Computed values

At the transition-state theory on rev-vdW-DF2//r²SCAN+rVV10 level, the reaction TaCl5 → TaCl4* + Cl* (dissociative adsorption) on Cu(111) surface, no adsorbates or surface termination groups (0.88 nm² slab cell) (remark: r2SCAN+rVV10 missed its lab check on barriers) shows a log10 of the rate constant of crossing the barrier in s⁻¹ (from the adsorbed state, 100 °C) of 9.4, a log10 of the rate constant of crossing the barrier in s⁻¹ (from the adsorbed state, 200 °C) of 10.0, a log10 of the rate constant of crossing the barrier in s⁻¹ (from the adsorbed state, 300 °C) of 10.4 and a log10 of the rate constant of crossing the barrier in s⁻¹ (from the adsorbed state, 400 °C) of 10.7.
According to optB88-vdW//rev-vdW-DF2, the elementary step H₂* → 2 H* on the Si-terminated (111) surface of CoSi₂ bearing 9.9 preadsorbed Cl per nm² (simulation cell of 1.12 nm² in the surface plane) (remark: the same calculation in rev-vdW-DF2 missed its lab check on clean surfaces' barriers; the layer has a lower arrangement that the search missed; the barrier may be too high, as the path starts above the reactants' lowest state; the surface itself rearranges; counts from the reactant's rearranged layer; the top may be too high, as its layer is in a higher form than the reactant's; may include a further rebuilding of the surface; DFT didn't follow the whole path) has an energy of the transition state relative to the gas-phase reactant of 1.54 eV.
According to ωB97X-D3(BJ), the transition state of the gas-phase ligand exchange Ru(Me-amd)2(CO)2 + AlCl3 → Ru(Me-amd)Cl(CO)2 + Al(Me-amd)Cl2 (singlet path, step 1 of 2; Me-amd: N,N'-dimethylacetamidinate) has a Al-N distance (bond that the reaction forms) of 1.89 Å and a Al-N Mayer bond order (bond that the reaction forms) of 0.73.
According to transition-state theory with Eckart tunneling on PW6B95-D3(BJ)//ωB97X-D3(BJ), the gas-phase ligand exchange HfI4 + BCl3 → HfClI3 + BCl2I (remark: not checked against measurements) has a log10 of the rate constant in cm³ molecule⁻¹ s⁻¹ (100 °C, high-pressure limit) of -17.7, a log10 of the rate constant in cm³ molecule⁻¹ s⁻¹ (200 °C, high-pressure limit) of -17.0, a log10 of the rate constant in cm³ molecule⁻¹ s⁻¹ (300 °C, high-pressure limit) of -16.5 and a log10 of the rate constant in cm³ molecule⁻¹ s⁻¹ (400 °C, high-pressure limit) of -16.1.
At the r²SCAN with HSE06 band edges level, a Se-on-P substitution (Se_P) in GaAl₃P₄ (P-43m, #215) (ordered alloy, at the chemical-potential limit that minimizes the defect formation energy, μ_Se = -1.38 eV and μ_P = -1.04 eV referenced to the elements) (remark: not checked against measurements) shows a formation energy with Fermi level at valence band top (charge +1) of -1.12 eV and a formation energy with Fermi level in mid gap of 0.03 eV.
According to r²SCAN molecular dynamics, one impact of a neutral 50 eV Ar atom on rearranged amorphous Al₂O₃ with F (normal incidence at 0 K, aimed 0.1 Å off the highest Al, the path missing an F 1.3 Å above the top by 0.84 Å and a top-level Al by 0.10 Å, z measured downward from the host's highest atom, negative above it) (remark: one trajectory, not a mean; a learned potential made the glass) has a gain in potential energy (at 36.5 fs) of 11.57 eV, a gain in potential energy (at 51.8 fs) of 20.04 eV, a gain in potential energy (at 70.7 fs) of 26.80 eV, a gain in potential energy (at 116 fs) of 24.87 eV, a gain in potential energy (at 138 fs) of 25.99 eV and a gain in potential energy (at 178.2 fs) of 24.02 eV.
At the hybrid DFT (HSE06) level, the Ti–F complex (Ti_Hf–F_O) in HZO (Pc, #7) (polar orthorhombic phase, Hf and Zr in alternate (001) planes, charge +2, spin 1/2, on the O site with 1 Hf and 2 Zr at a mean 2.11 Å, about C1 symmetry, nucleus: Ti with 6 O at 1.88 to 2.11 Å and 1 F at 2.44 Å, part of the defect, 2.1 Å from the atom with the most spin) (remark: not checked against measurements) shows a quadrupole coupling eQVzz/h of ⁴⁷Ti of 46.5 MHz and a field-gradient asymmetry η of 0.13.
According to rev-vdW-DF2, the band of the rock of NH2 bonded to Ga (2 modes per cell) at the reacting site before the step N-H* + SiMe3(NMe2) → N-SiMe3* + HNMe2 on GaN(10-10) fully covered with Ga–NH₂ and N–H groups (one adsorbate per top-layer Ga or N) (lateral cell size 1.0 nm²) (remark: not checked against measurements) has an infrared intensity (per cell, field normal to the surface) of 0.5 km/mol.
At the r²SCAN+rVV10//rev-vdW-DF2 level, SiIN(CH₃)₂ adsorbed on tetragonal MoSi₂(110) with mixed Mo/Si termination (remark: the same calculation in rev-vdW-DF2 missed its lab check; an adsorbate has partly split; some starts fell apart, so it may be short-lived) shows a formation energy (against CH4(g), NH3(g), SiH4(g), HI(g) and H2(g)) of -0.85 eV.
According to TASK, O-site N near the a-Al₂O₃/a-InGaZnO₄ interface (3-coordinated site (all Al) in amorphous Al₂O₃, 1.4 Å away from interface 2) (remark: one site in one model; one charge is only metastable; the glass itself may hold the carrier; the same calculation in HSE06 missed its lab check) has a transition level above valence band of amorphous InGaZnO4 (+1/0) of -0.45 eV.
According to a mean-field microkinetic model on r²SCAN+rVV10//rev-vdW-DF2 (worse than guessing on published processes), the thermal ALD recipe for Ir on Ir(211) (Ir(acac)3 dose, purge, O₂ dose, purge) (doses: 10 Pa for 2 s then 100 Pa for 10 s, with 5 s purges, acac: acetylacetonate) (remark: this model missed its lab check; every site acts as a step edge in the model; the model has no sink for the precursor's carbon, so any that stays limits growth; crowding rests on a rough rule) has a lowest temperature of the ALD window (scanned from 50 to 400 °C) of 200 °C.
At the DLPNO-CCSD(T)/CBS//B3LYP-D4 plus ωB97M-V/SMD solvation level, the aqueous oxidation of the Si-H bond of SiH3-H by peracetic acid with HF (3 more explicit waters, c(etchant) = 1 mol/L, etchant preassembled, oxidation in one step) (remark: this method missed its lab check) shows a Gibbs energy barrier at 25 °C (largest rise from the reactants or any minimum reached first) of 136.4 kJ/mol and a log10 of the Eyring rate per bond in s⁻¹ (25 °C, 1 mol/L of preassociated etchant) of -11.1.
According to rev-vdW-DF2//r²SCAN+rVV10, SiHMe3 adsorbed on fluorinated rutile TiO2(110), with 5.2 terminal F and 5.2 bridging F per nm² (coverage 0.87 per nm², intact) (remark: not checked against measurements; depends on the slab's thickness; the surface is metastable, as it has a lower form; at best metastable, as a reacted form is lower in r2SCAN+rVV10) has an adsorption energy (negative if bound) of -0.27 eV.
According to HSE06 + one-dimensional multiphonon theory, a vacancy of Si in ZrSiO4 (I41/amd) (net spin 2 μB at charge 0 and 1 μB at charge -1) (remark: the same atoms are lower as another defect; other routes probably dominate; such values missed their lab check badly, and real capture can be far faster) has a direct multiphonon capture cross-section at 300 K (hole capture at charge -1) of 4.7e-16 cm², a direct multiphonon capture cross-section at 150 K (hole capture at charge -1) of 5.1e-16 cm², a direct multiphonon capture cross-section at 450 K (hole capture at charge -1) of 6.5e-16 cm², a direct multiphonon capture coefficient at 300 K (hole capture at charge -1) of 2.8e-09 cm³/s and an activation energy of the capture cross-section near 300 K (hole capture at charge -1) of 0.01 eV.
At the HISS level, an As vacancy near the interface of Al2O3 on As-terminated GaAs(001) (6.5 Å into the GaAs from interface 1, the upper As-terminated (001) face of GaAs against Al2O3, at a site bonded to 4 Ga) (remark: one site in one model; the defect moves or rebonds away from this site; not converged with the cell's size; the same calculation in HSE06 missed its lab check) shows a transition level above valence band of GaAs (-1/-3) of 0.96 eV.
According to harmonic transition-state theory on RPBE//rev-vdW-DF2, the reaction Ni(CH2CHCH2)(Cp)* → Ni(cyclo[CCHCHCHCH])(CH2CHCH2)* + H* on Ni/Si-terminated NiSi(111) precovered with 3.5 CH3 per nm² (simulation cell of 1.16 nm² in the surface plane) (remark: the layer rearranges into a higher form than its reference, and a lower one may exist; the barrier may be far too high, as the path may not begin at the reactant's lowest pose; may be too fast, as any rise to the separated fragments isn't counted; the reactant is unbound in this method, so this means little) has a log10 of the forward rate constant in s⁻¹ (200 °C) of -0.9, a log10 of the forward rate constant in s⁻¹ (300 °C) of 1.6 and a log10 of the forward rate constant in s⁻¹ (400 °C) of 3.3.
According to r²SCAN+rVV10, Si_Mo with an adjacent S vacancy in freestanding single-layer 2H-MoS₂ (remark: such values missed their lab check) has a transition level above valence band (-1/-2) of 2.35 eV, a transition level below conduction band (-1/-2) of -0.58 eV and a transition level relative to the vacuum level (-1/-2) of -3.81 eV.
According to ωB97M-V//ωB97X-D3(BJ), gaseous B(iPr)3 (name: triisopropylborane) has a C 2p share of the orbital emptied by vertical ionization of 59 %, a H 1s share of the orbital emptied by vertical ionization of 20 %, a B 2p share of the orbital emptied by vertical ionization of 17 % and a root-mean-square radius of the orbital emptied by vertical ionization of 2.1 Å.
At the detailed balance with unit sticking on optB88-vdW//rev-vdW-DF2 level, CF₃CHO_ads on rhodium (100) (remark: the same calculation in rev-vdW-DF2 missed its lab check on binding energies) shows a log10 of the desorption rate constant in s⁻¹ (200 °C) of 2.4, a log10 of the desorption rate constant in s⁻¹ (300 °C) of 5.1 and a log10 of the desorption rate constant in s⁻¹ (400 °C) of 7.0.
According to r²SCAN+rVV10, a single Se atom on suspended monolayer h-BN with a tetravacancy formed by removing one N and its three nearest neighbours, its 6 edge atoms substituted by O (atom at the site where it lands) (remark: within the noise) has a harmonic wavenumber of the guest with the sheet held still (highest mode) of 45 cm-1, a harmonic wavenumber of the guest with the sheet held still (2nd highest mode) of 28 cm-1 and a harmonic wavenumber of the guest with the sheet held still (3rd highest mode) of 23 cm-1.
At the DFT (r2SCAN) level, the O–S complex (Oᵢ–S_Ge) in α-germanium (at the measured lattice, charge +1, Cs symmetry, atom: the defect's O, with 2 Ge as neighbours) (remark: the cell may be too small) shows an on-site force constant (stiffest axis, with all other atoms held) of 37.5 eV/Å², an on-site force constant (middle axis, with all other atoms held) of 7.84 eV/Å² and an on-site force constant (softest axis, with all other atoms held) of 0.81 eV/Å².
According to rev-vdW-DF2, the reaction HCl* → Cl* + H* on Si-terminated Mo3Si(110) precovered with 11.8 O per nm² (1.35 nm² cell) (remark: this method missed its lab check on clean surfaces' barriers; the surface itself rearranges; an adsorbed state may be short-lived; the layer has a lower arrangement that the search missed) has an activation barrier from the adsorbed reactant of 0.75 eV.
At the DFT (r2SCAN) level, a Ga atom (bonded to 5 O; 2.76 Å from the defect) at interstitial H (charge -1; as a hydroxyl; nearest metals Ga at 2.6 Å, Ga at 2.6 Å, Ga at 2.7 Å, Ga at 2.8 Å and Ga at 3.0 Å) in amorphous In-Ga oxide (In:Ga = 1:5) (remark: not checked against measurements; a learned potential made the glass; metals trap two of the electrons, and in HSE06 such forms are almost never as stable as charge +1; includes a lasting rearrangement of the glass; without the cell's charged background, about 0.2 eV higher per unit of positive charge; with the core hole its sign may differ) shows an initial-state Ga 1s binding-energy shift (relative to its element's mean in the defect-free film) of 0.35 eV and an initial-state Ga 1s binding-energy shift (relative to the same atom without the defect) of 0.35 eV.
According to DFT-PBEsol, antipolar Pbca-Hf₀.₇₅Zr₀.₂₅O₂ with 3.12% of the host cations replaced by silicon (relaxed lattice parameters and positions (zero stress), one Hf₂₃Zr₈SiO₆₄ SQS, no configurational averaging) (remark: not checked against measurements) has a shortest edge of the pseudocubic cell of 4.989 Å, a middle edge of the pseudocubic cell of 5.051 Å and a longest edge of the pseudocubic cell of 5.209 Å.